Relaxed structures from a DFT study of interstitial H near the interface of amorphous HfO2 on monolayer MoS2

They can include metastable forms and reference structures, such as a clean host or a free molecule. Learned potentials proposed many of the starting structures, and made any amorphous part.

A periodic cell (H9Hf46Mo16O96S32, charge -1), relaxed in r2SCAN+rVV10:
199
Lattice="12.6898 0 0 0 10.9897 0 0 0 19.6023" pbc="T T T"
H 0.26 1.935 0.455
S 1.215 1.401 1.323
S 7.682 1.33 1.532
S 10.875 1.343 1.544
S 9.306 4.069 1.525
S 12.477 4.085 1.521
S 1.399 6.828 1.542
S 7.703 6.832 1.52
S 10.904 6.818 1.495
S 9.306 9.6 1.537
S 12.521 9.566 1.51
S 4.487 1.3 1.618
S 2.979 4.061 1.576
S 6.107 4.062 1.553
S 4.521 6.847 1.59
S 2.983 9.632 1.608
S 6.112 9.586 1.6
Mo 10.917 8.655 3.045
Mo 6.133 0.424 3.147
Mo 9.285 0.43 3.092
Mo 12.48 0.425 3.058
Mo 1.355 3.132 3.069
Mo 4.555 3.14 3.144
Mo 7.718 3.166 3.085
Mo 10.892 3.176 3.092
Mo 2.956 5.894 3.123
Mo 6.138 5.907 3.099
Mo 9.304 5.914 3.059
Mo 12.485 5.912 3.079
Mo 1.405 8.647 3.106
Mo 7.719 8.652 3.093
Mo 4.55 8.652 3.159
Mo 3.001 0.387 3.282
S 10.878 1.33 4.642
S 9.306 4.099 4.638
S 12.487 4.086 4.636
S 7.737 6.823 4.635
S 10.885 6.831 4.601
S 9.332 9.549 4.596
S 12.49 9.556 4.609
S 1.332 1.32 4.653
S 7.728 1.353 4.671
S 2.954 4.061 4.679
S 6.156 4.086 4.661
S 1.37 6.81 4.664
S 4.561 6.793 4.678
S 2.958 9.508 4.741
S 6.163 9.563 4.698
S 4.59 1.341 4.753
H 8.995 10.124 6.666
H 11.308 7.465 6.884
H 8.976 3.421 7.134
O 2.474 2.071 7.236
O 11.893 10.697 7.279
O 12.026 2.61 7.373
H 6.266 5.455 7.407
O 12.141 7.541 7.369
O 9.132 10.791 7.351
Hf 10.699 1.216 7.51
O 1.567 4.786 7.613
O 6.669 6.327 7.555
O 3.618 6.645 7.632
O 5.306 3.898 7.787
O 4.288 9.819 7.825
O 8.909 2.844 7.916
O 1.887 9.804 7.978
Hf 3.081 0.543 8.314
O 5.149 1.115 8.266
Hf 1.018 2.877 8.342
Hf 3.57 4.75 8.253
O 10.998 5.016 8.346
Hf 12.641 9.314 8.404
O 7.542 8.993 8.479
Hf 6.572 2.615 8.645
Hf 0.082 5.848 8.558
Hf 3.236 8.245 8.637
Hf 5.961 10.234 8.841
O 1.281 7.529 9.069
O 7.48 0.696 9.242
O 1.026 1.134 9.299
Hf 7.178 7.061 9.258
O 10.433 0.748 9.422
O 9.091 6.455 9.418
O 10.689 8.871 9.412
Hf 9.082 10.082 9.394
O 2.964 3.224 9.579
O 7.449 4.436 9.556
Hf 9.584 4.422 9.599
O 5.274 8.107 9.578
O 0.579 4.284 9.911
O 3.678 5.584 10.145
O 3.152 0.205 10.32
O 12.166 6.57 10.439
O 0.424 9.725 10.362
O 5.932 2.562 10.515
O 11.104 3.219 10.573
O 3.039 8.317 10.771
O 8.421 8.561 10.848
O 5.774 10.595 10.778
Hf 10.192 7.377 10.935
O 8.54 2.677 10.999
O 6.483 6.252 11.098
Hf 1.15 0.542 11.187
Hf 0.857 7.952 11.175
Hf 10.292 1.591 11.301
Hf 4.598 6.988 11.302
O 8.857 10.954 11.308
Hf 7.087 1.089 11.419
Hf 2.909 4.034 11.427
O 10.232 5.362 11.377
Hf 6.823 4.187 11.548
Hf 12.177 4.703 11.627
Hf 4.02 10.207 11.852
O 1.489 5.481 11.959
O 1.771 2.33 12.084
O 11.622 8.287 12.125
O 12.029 0.787 12.187
O 4.859 4.294 12.264
O 5.228 8.627 12.484
O 2.059 10.271 12.49
Hf 8.243 9.324 12.758
O 6.841 2.462 13.032
O 8.18 4.707 13.025
O 9.265 7.42 12.987
O 1.494 7.92 13.035
O 4.524 0.639 13.054
O 3.743 6.587 13.146
O 7.125 10.911 13.181
O 9.793 1.723 13.287
O 12.296 3.613 13.359
O 9.941 9.86 13.513
O 12.181 6.188 13.647
O 2.766 4.062 13.669
Hf 1.777 6.11 13.988
Hf 11.168 0.387 14.124
Hf 1.312 2.629 14.127
Hf 11.046 7.973 14.059
O 6.012 5.99 14.185
Hf 8.522 3.046 14.274
Hf 5.025 7.789 14.337
Hf 4.627 4.507 14.436
Hf 8.047 6.316 14.389
O 7.182 8.348 14.396
Hf 1.595 9.485 14.382
Hf 5.888 0.915 14.45
O 12.245 9.621 14.544
O 1.702 0.573 14.654
O 3.548 9.13 14.839
O 4.779 2.539 15.117
O 9.989 6.202 15.13
Hf 11.556 4.816 15.164
O 12.435 1.789 15.328
O 0.927 4.603 15.31
O 10.179 3.302 15.446
O 1.353 7.568 15.379
O 7.517 1.82 15.536
O 7.805 4.559 15.502
O 3.424 5.859 15.474
O 5.702 10.324 15.662
O 10.176 0.565 15.797
O 9.916 8.742 15.867
O 2.255 2.634 16.088
O 11.979 6.588 16.408
O 5.239 7.827 16.366
O 7.848 6.957 16.469
O 5.283 4.541 16.58
Hf 7.078 8.919 16.605
O 1.631 9.712 16.638
Hf 1.273 0.754 16.697
Hf 3.893 9.551 16.849
Hf 11.21 2.124 17.017
Hf 4.223 2.503 17.083
O 11.824 4.123 17.144
Hf 10.161 7.147 17.108
O 8.073 10.563 17.147
Hf 0.815 7.771 17.247
O 3.334 0.569 17.271
Hf 1.22 4.033 17.273
Hf 7.2 5.097 17.327
Hf 10.252 10.22 17.347
O 12.067 0.162 17.396
Hf 3.802 6.032 17.446
Hf 7.732 1.582 17.51
O 1.617 5.966 17.834
O 3.054 7.953 17.79
O 5.785 1.611 17.898
O 11.589 8.508 17.92
O 0.538 2.254 17.978
O 3.237 4.042 18.029
O 7.831 3.463 18.129
O 5.644 9.465 18.142
O 9.742 1.306 18.175
O 9.165 5.685 18.214
O 8.928 8.543 18.235
O 5.67 6.096 18.503
H 5.833 10.304 18.588
H 9.535 4.925 18.681
H 5.822 6.794 19.153
H 8.815 8.424 19.185

A periodic cell (H9Hf46Mo16O96S32, net moment 1 μB), relaxed in r2SCAN+rVV10:
199
Lattice="12.6898 0 0 0 10.9897 0 0 0 19.6023" pbc="T T T"
H 11.971 1.776 0.354
S 11.107 1.343 1.358
S 1.508 1.293 1.548
S 7.774 1.278 1.532
S 6.185 4.038 1.543
S 9.379 4.028 1.493
S 12.611 4.052 1.512
S 1.488 6.787 1.538
S 7.77 6.789 1.517
S 10.986 6.777 1.479
S 12.595 9.524 1.49
S 9.38 9.558 1.545
S 4.618 1.295 1.576
S 3.054 4.04 1.586
S 4.603 6.806 1.596
S 3.07 9.546 1.558
S 6.199 9.54 1.587
Mo 12.576 0.37 3.048
Mo 10.997 3.133 3.03
Mo 9.384 5.868 3.037
Mo 10.995 8.61 3.033
Mo 3.043 0.375 3.135
Mo 6.2 0.382 3.131
Mo 9.325 0.361 3.138
Mo 1.463 3.12 3.119
Mo 4.63 3.122 3.137
Mo 7.798 3.123 3.063
Mo 3.041 5.871 3.136
Mo 6.212 5.869 3.103
Mo 12.57 5.874 3.065
Mo 1.467 8.617 3.084
Mo 4.627 8.623 3.145
Mo 7.794 8.601 3.097
S 10.952 1.295 4.584
S 9.402 4.042 4.597
S 12.54 4.052 4.628
S 7.822 6.767 4.636
S 10.96 6.779 4.585
S 9.407 9.483 4.616
S 12.559 9.523 4.599
S 1.413 1.272 4.654
S 4.619 1.292 4.702
S 7.778 1.32 4.675
S 3.042 4.039 4.7
S 6.244 4.042 4.657
S 1.438 6.792 4.661
S 4.643 6.779 4.688
S 3.023 9.524 4.686
S 6.232 9.529 4.692
H 9.003 10.114 6.679
H 11.21 7.468 6.985
H 8.98 3.428 7.144
O 2.446 2.071 7.222
O 12.015 2.602 7.337
O 11.859 10.683 7.251
O 9.106 10.807 7.341
H 6.246 5.462 7.414
O 12.092 7.544 7.369
Hf 10.684 1.213 7.529
O 6.656 6.337 7.54
O 1.544 4.792 7.602
O 3.591 6.654 7.617
O 5.28 3.907 7.776
O 4.263 9.827 7.815
O 8.901 2.839 7.914
O 1.861 9.811 7.962
Hf 3.055 0.549 8.315
O 5.123 1.121 8.256
Hf 0.992 2.883 8.336
Hf 3.547 4.759 8.258
O 10.974 5.016 8.34
Hf 12.616 9.319 8.404
O 7.519 9.001 8.473
Hf 6.546 2.621 8.645
Hf 0.057 5.851 8.561
Hf 3.21 8.251 8.63
Hf 5.935 10.239 8.84
O 1.252 7.541 9.056
O 7.455 0.702 9.238
O 0.993 1.139 9.292
Hf 7.155 7.067 9.253
O 10.427 0.743 9.429
O 9.067 6.46 9.416
O 10.661 8.875 9.406
Hf 9.054 10.087 9.398
O 7.426 4.438 9.549
O 2.935 3.228 9.573
Hf 9.561 4.427 9.602
O 5.249 8.114 9.57
O 0.55 4.288 9.901
O 3.653 5.588 10.144
O 3.121 0.211 10.318
O 12.146 6.574 10.44
O 0.398 9.732 10.359
O 5.904 2.569 10.512
O 11.08 3.22 10.573
O 3.011 8.323 10.764
O 8.395 8.568 10.845
O 5.746 10.602 10.775
Hf 10.167 7.381 10.934
O 8.514 2.683 11
O 6.454 6.256 11.09
Hf 1.12 0.551 11.187
Hf 0.833 7.961 11.175
Hf 10.265 1.597 11.309
Hf 4.571 6.997 11.298
O 8.831 10.961 11.306
Hf 7.059 1.095 11.419
Hf 2.887 4.031 11.43
O 10.211 5.367 11.376
Hf 6.797 4.194 11.545
Hf 12.155 4.704 11.629
Hf 3.991 10.217 11.852
O 1.466 5.475 11.959
O 1.743 2.335 12.088
O 11.596 8.294 12.125
O 12.002 0.791 12.195
O 4.833 4.293 12.267
O 5.195 8.633 12.485
O 2.03 10.281 12.492
Hf 8.216 9.33 12.756
O 4.497 0.652 13.049
O 6.813 2.47 13.032
O 8.152 4.715 13.024
O 9.239 7.428 12.985
O 1.469 7.924 13.034
O 3.716 6.588 13.141
O 7.097 10.917 13.18
O 9.766 1.729 13.291
O 12.273 3.616 13.366
O 9.914 9.866 13.515
O 12.159 6.191 13.645
O 2.74 4.063 13.677
Hf 1.751 6.112 13.987
Hf 11.14 0.389 14.128
Hf 1.288 2.631 14.138
Hf 11.021 7.978 14.056
O 5.985 5.994 14.19
Hf 8.494 3.055 14.271
Hf 4.992 7.79 14.336
Hf 5.859 0.925 14.447
Hf 4.602 4.508 14.436
Hf 8.02 6.325 14.386
O 7.152 8.357 14.393
Hf 1.569 9.492 14.383
O 12.217 9.625 14.552
O 1.678 0.578 14.672
O 3.522 9.138 14.842
O 4.742 2.541 15.126
O 9.962 6.209 15.127
Hf 11.533 4.824 15.162
O 12.41 1.791 15.341
O 0.902 4.604 15.324
O 10.152 3.311 15.446
O 1.332 7.573 15.379
O 7.486 1.832 15.537
O 7.779 4.566 15.504
O 3.404 5.869 15.472
O 5.676 10.343 15.67
O 10.142 0.575 15.804
O 9.882 8.753 15.871
O 2.215 2.632 16.118
O 11.95 6.598 16.401
O 5.216 7.842 16.366
O 7.819 6.968 16.469
O 5.253 4.54 16.593
Hf 7.052 8.934 16.592
O 1.602 9.716 16.647
Hf 1.238 0.757 16.718
Hf 3.865 9.556 16.851
Hf 11.173 2.135 17.008
Hf 4.193 2.505 17.092
Hf 10.13 7.151 17.102
O 11.79 4.13 17.151
Hf 0.785 7.774 17.241
O 8.045 10.575 17.167
O 3.302 0.571 17.299
Hf 1.181 4.03 17.295
Hf 7.168 5.108 17.322
Hf 10.22 10.222 17.346
O 12.03 0.167 17.413
Hf 3.77 6.031 17.442
Hf 7.705 1.597 17.507
O 1.583 5.968 17.841
O 3.031 7.955 17.799
O 5.759 1.618 17.915
O 11.559 8.51 17.927
O 0.491 2.255 18.031
O 3.209 4.047 18.046
O 7.794 3.477 18.143
O 5.618 9.477 18.148
O 9.717 1.333 18.192
O 9.141 5.69 18.215
O 8.9 8.545 18.239
O 5.644 6.131 18.503
H 5.812 10.338 18.548
H 9.516 4.905 18.633
H 5.806 6.931 19.018
H 8.79 8.419 19.188

A periodic cell (H9Hf46Mo16O96S32, charge +1), relaxed in r2SCAN+rVV10:
199
Lattice="12.6898 0 0 0 10.9897 0 0 0 19.6023" pbc="T T T"
S 7.708 1.412 1.542
S 9.328 4.14 1.548
S 1.403 6.896 1.542
S 7.715 6.903 1.521
S 10.916 6.888 1.505
S 9.322 9.68 1.533
S 12.52 9.659 1.511
S 1.397 1.41 1.565
S 4.542 1.415 1.571
S 10.917 1.425 1.592
S 2.968 4.148 1.59
S 12.508 4.144 1.556
S 6.129 4.151 1.551
S 4.535 6.918 1.577
S 2.988 9.666 1.552
S 6.13 9.668 1.573
Mo 2.967 0.494 3.132
Mo 6.136 0.5 3.123
Mo 9.299 0.5 3.103
Mo 12.502 0.475 3.107
Mo 1.385 3.233 3.142
Mo 4.56 3.24 3.133
Mo 7.728 3.245 3.097
Mo 10.912 3.26 3.128
Mo 2.973 5.988 3.13
Mo 6.143 5.992 3.098
Mo 9.312 5.992 3.068
Mo 12.499 5.987 3.091
Mo 1.397 8.73 3.088
Mo 4.558 8.742 3.126
Mo 7.727 8.733 3.081
Mo 10.926 8.729 3.05
S 7.739 6.911 4.638
S 10.89 6.907 4.609
S 9.333 9.618 4.597
S 12.499 9.617 4.626
S 1.362 1.385 4.678
S 4.555 1.408 4.694
S 7.722 1.422 4.67
S 10.884 1.4 4.663
S 2.983 4.159 4.701
S 6.159 4.17 4.664
S 9.308 4.181 4.657
S 12.491 4.183 4.68
S 1.384 6.908 4.667
S 4.573 6.904 4.676
S 2.963 9.64 4.677
S 6.16 9.648 4.678
H 9.029 10.114 6.694
H 11.234 7.432 7.011
O 2.475 2.028 7.217
H 9.029 3.401 7.155
O 12.057 2.579 7.331
O 11.885 10.663 7.268
H 6.287 5.423 7.413
O 12.124 7.511 7.377
O 9.138 10.8 7.363
O 6.693 6.299 7.537
Hf 10.719 1.2 7.56
O 1.578 4.762 7.601
O 3.625 6.626 7.601
O 5.317 3.873 7.766
O 4.294 9.79 7.818
O 8.952 2.806 7.922
O 1.892 9.775 7.966
O 5.157 1.085 8.25
Hf 3.584 4.733 8.241
Hf 3.086 0.512 8.315
Hf 1.032 2.85 8.336
O 11.017 4.98 8.352
Hf 12.646 9.289 8.406
O 7.555 8.974 8.471
Hf 6.575 2.587 8.639
Hf 0.098 5.821 8.564
Hf 3.245 8.213 8.632
Hf 5.968 10.208 8.837
O 1.29 7.508 9.065
O 7.489 0.673 9.25
Hf 7.191 7.043 9.245
O 1.014 1.112 9.299
O 9.1 6.422 9.417
O 10.69 8.839 9.407
Hf 9.09 10.057 9.407
O 10.466 0.709 9.459
O 7.465 4.391 9.545
O 2.978 3.193 9.556
Hf 9.599 4.392 9.606
O 5.281 8.075 9.571
O 0.605 4.258 9.912
O 3.675 5.566 10.126
O 3.137 0.175 10.319
O 12.179 6.545 10.445
O 0.422 9.701 10.361
O 5.936 2.537 10.507
O 11.123 3.182 10.581
O 3.048 8.289 10.774
O 8.426 8.533 10.846
O 5.766 10.575 10.77
Hf 10.198 7.347 10.931
O 8.553 2.65 11.021
O 6.496 6.22 11.08
Hf 1.139 0.513 11.191
Hf 0.869 7.931 11.175
Hf 10.302 1.565 11.328
Hf 4.612 6.949 11.296
O 8.867 10.924 11.321
Hf 7.092 1.061 11.41
Hf 2.905 4.004 11.403
O 10.245 5.332 11.378
Hf 6.83 4.161 11.533
Hf 12.192 4.677 11.624
Hf 4.012 10.164 11.835
O 1.503 5.457 11.957
O 1.767 2.305 12.077
O 11.622 8.275 12.127
O 12.027 0.751 12.246
O 4.859 4.289 12.243
O 5.242 8.593 12.477
O 2.052 10.244 12.493
Hf 8.241 9.296 12.755
O 6.828 2.436 13.03
O 8.183 4.68 13.024
O 9.273 7.396 12.988
O 1.494 7.894 13.04
O 4.489 0.598 13.053
O 3.752 6.562 13.152
O 7.106 10.876 13.167
O 9.781 1.679 13.314
O 12.306 3.584 13.364
O 12.19 6.159 13.627
O 9.925 9.835 13.557
O 2.776 4.029 13.659
Hf 1.797 6.081 13.98
Hf 11.066 7.942 14.045
Hf 1.328 2.599 14.117
Hf 11.138 0.353 14.158
O 6.024 5.965 14.186
Hf 8.517 3.024 14.262
Hf 5.033 7.763 14.329
Hf 5.862 0.886 14.418
Hf 4.638 4.478 14.41
Hf 8.054 6.289 14.382
O 7.195 8.327 14.405
Hf 1.605 9.46 14.385
O 12.245 9.596 14.577
O 1.71 0.547 14.677
O 3.571 9.123 14.845
O 4.771 2.518 15.104
Hf 11.573 4.792 15.129
O 9.996 6.169 15.124
O 12.442 1.762 15.335
O 0.941 4.573 15.309
O 10.193 3.279 15.434
O 1.391 7.538 15.377
O 7.493 1.787 15.514
O 7.817 4.528 15.503
O 3.444 5.815 15.477
O 5.746 10.333 15.704
O 10.16 0.585 15.891
O 9.92 8.706 15.886
O 2.26 2.605 16.101
O 11.996 6.57 16.376
O 5.27 7.814 16.356
O 7.862 6.918 16.48
O 5.301 4.491 16.6
Hf 7.109 8.895 16.597
Hf 1.3 0.717 16.718
O 1.649 9.68 16.652
Hf 3.92 9.524 16.853
Hf 11.276 2.124 16.967
Hf 4.207 2.497 17.063
O 11.829 4.11 17.131
Hf 10.171 7.069 17.095
Hf 0.842 7.736 17.236
O 8.13 10.528 17.245
O 3.343 0.541 17.291
Hf 1.229 4.014 17.275
Hf 7.215 5.047 17.324
Hf 10.312 10.101 17.34
O 12.073 0.133 17.427
Hf 3.823 6 17.442
Hf 7.641 1.527 17.459
O 1.629 5.94 17.847
O 3.084 7.921 17.792
O 5.76 1.587 17.908
O 11.614 8.457 17.919
O 0.526 2.237 17.982
O 3.242 4.018 18.041
O 7.878 3.387 18.1
O 9.181 5.632 18.23
O 5.682 9.383 18.16
O 9.751 1.306 18.308
O 8.983 8.47 18.259
O 5.694 6.09 18.504
H 9.558 4.849 18.647
H 5.886 10.186 18.657
H 5.861 6.903 18.999
H 9.904 1.511 19.246
H 8.858 8.284 19.195

A periodic cell (H9Hf46Mo16O96S32, net moment 1 μB), relaxed in r2SCAN+rVV10:
199
Lattice="12.6898 0 0 0 10.9897 0 0 0 19.6023" pbc="T T T"
S 1.404 1.501 1.537
S 4.545 1.51 1.54
S 7.712 1.501 1.496
S 10.925 1.507 1.533
S 6.132 4.237 1.526
S 9.336 4.217 1.518
S 12.515 4.224 1.522
S 1.409 6.982 1.508
S 7.718 6.981 1.488
S 10.921 6.96 1.468
S 2.997 9.76 1.517
S 6.134 9.766 1.535
S 9.334 9.765 1.474
S 12.531 9.751 1.47
S 2.976 4.241 1.565
S 4.54 7.012 1.55
Mo 9.305 0.588 3.045
Mo 9.318 6.069 3.033
Mo 1.407 8.819 3.047
Mo 7.73 8.821 3.03
Mo 10.934 8.81 2.996
Mo 2.972 0.586 3.098
Mo 6.141 0.593 3.083
Mo 12.503 0.563 3.07
Mo 1.392 3.323 3.109
Mo 4.563 3.331 3.104
Mo 7.732 3.33 3.059
Mo 10.916 3.335 3.089
Mo 2.978 6.077 3.097
Mo 6.144 6.079 3.067
Mo 12.504 6.069 3.053
Mo 4.565 8.837 3.089
S 9.343 9.705 4.534
S 1.365 1.475 4.636
S 7.734 1.505 4.621
S 10.88 1.474 4.627
S 6.167 4.258 4.629
S 9.315 4.259 4.618
S 12.492 4.265 4.64
S 1.387 6.998 4.624
S 4.579 7 4.638
S 7.746 7.003 4.592
S 10.895 6.996 4.562
S 2.969 9.732 4.637
S 6.174 9.739 4.631
S 12.502 9.7 4.573
S 4.564 1.496 4.656
S 2.989 4.251 4.67
H 9.002 10.096 6.666
H 11.342 7.415 6.85
H 8.983 3.376 7.15
O 2.48 2.016 7.244
O 11.876 10.642 7.288
O 12.038 2.557 7.367
H 6.282 5.396 7.393
O 12.152 7.486 7.375
O 9.126 10.752 7.364
Hf 10.697 1.175 7.527
O 1.564 4.733 7.622
O 6.688 6.264 7.556
O 3.622 6.589 7.62
O 5.312 3.838 7.787
O 4.285 9.759 7.833
O 8.92 2.789 7.925
O 1.883 9.744 7.983
Hf 3.574 4.696 8.24
Hf 3.079 0.484 8.319
O 5.15 1.052 8.268
Hf 1.022 2.823 8.346
O 11.005 4.949 8.373
Hf 12.636 9.262 8.409
O 7.545 8.938 8.488
Hf 6.569 2.553 8.648
Hf 0.083 5.795 8.567
Hf 3.232 8.182 8.636
Hf 5.96 10.175 8.845
O 1.28 7.472 9.085
O 7.481 0.637 9.262
O 1.017 1.076 9.3
Hf 7.179 7.008 9.256
O 10.432 0.703 9.442
O 9.088 6.388 9.436
O 10.686 8.813 9.427
Hf 9.083 10.029 9.403
O 2.972 3.166 9.576
O 7.454 4.356 9.569
Hf 9.586 4.359 9.616
O 5.272 8.043 9.579
O 0.599 4.228 9.935
O 3.656 5.538 10.136
O 3.143 0.157 10.33
O 0.416 9.668 10.375
O 5.935 2.495 10.524
O 12.162 6.513 10.452
O 11.111 3.154 10.599
O 3.036 8.268 10.777
O 5.768 10.532 10.784
Hf 10.188 7.318 10.941
O 8.418 8.503 10.86
O 8.544 2.611 11.039
O 6.476 6.184 11.094
Hf 1.147 0.486 11.187
Hf 0.858 7.896 11.182
Hf 10.289 1.529 11.328
Hf 4.595 6.928 11.293
O 8.862 10.89 11.328
Hf 7.084 1.022 11.427
Hf 2.879 3.987 11.406
O 10.233 5.303 11.393
Hf 6.813 4.123 11.549
Hf 12.174 4.648 11.637
Hf 4.014 10.147 11.853
O 1.473 5.443 11.973
O 1.738 2.288 12.088
O 12.031 0.717 12.223
O 11.615 8.226 12.152
O 4.837 4.228 12.256
O 5.214 8.562 12.488
O 2.053 10.223 12.502
Hf 8.238 9.259 12.768
O 8.175 4.636 13.03
O 9.259 7.36 13
O 4.52 0.565 13.075
O 6.833 2.395 13.056
O 3.729 6.522 13.138
O 1.488 7.874 13.051
O 7.12 10.845 13.194
O 9.793 1.639 13.335
O 12.269 3.552 13.395
O 9.934 9.795 13.554
O 2.741 4.011 13.67
O 12.173 6.128 13.653
Hf 1.774 6.064 13.995
Hf 11.173 0.302 14.133
Hf 1.295 2.592 14.125
Hf 11.04 7.903 14.072
O 5.998 5.919 14.176
Hf 8.505 2.977 14.285
Hf 5.003 7.716 14.332
Hf 4.61 4.442 14.411
Hf 8.027 6.243 14.378
O 7.159 8.275 14.389
Hf 1.597 9.438 14.387
Hf 5.885 0.854 14.461
O 12.24 9.541 14.592
O 1.716 0.546 14.653
O 3.547 9.088 14.855
O 4.783 2.49 15.112
O 9.964 6.132 15.135
Hf 11.545 4.772 15.164
O 0.913 4.562 15.333
O 12.446 1.692 15.405
O 1.374 7.529 15.396
O 10.182 3.223 15.477
O 7.79 4.481 15.507
O 3.427 5.814 15.467
O 7.535 1.738 15.569
O 5.718 10.271 15.691
O 10.312 0.425 15.898
O 9.757 8.696 15.915
O 2.266 2.614 16.099
O 11.943 6.609 16.357
O 5.234 7.766 16.359
O 7.817 6.866 16.453
O 5.264 4.476 16.586
Hf 7.084 8.838 16.593
Hf 1.364 0.753 16.681
O 1.599 9.704 16.652
Hf 3.918 9.508 16.855
Hf 11.189 2.127 17.033
Hf 4.245 2.521 17.085
Hf 10.105 7.081 17.105
O 3.363 0.54 17.244
O 11.804 4.112 17.161
Hf 0.783 7.745 17.237
O 8.035 10.513 17.232
Hf 1.209 4.003 17.297
Hf 7.175 5.04 17.329
Hf 3.784 6.014 17.44
Hf 10.102 10.129 17.419
Hf 7.701 1.55 17.557
O 12.073 0.093 17.682
O 1.574 5.949 17.825
O 3.035 7.926 17.78
O 5.759 1.607 17.933
O 11.495 8.482 17.919
O 0.524 2.202 17.976
O 3.214 4.034 18.038
O 5.65 9.341 18.148
O 9.727 1.273 18.179
O 7.83 3.425 18.151
O 9.128 5.643 18.231
O 8.816 8.434 18.251
O 5.645 6.054 18.494
H 12.31 0.145 18.622
H 9.483 4.903 18.739
H 5.871 10.115 18.684
H 5.799 6.763 19.132
H 8.637 8.228 19.177
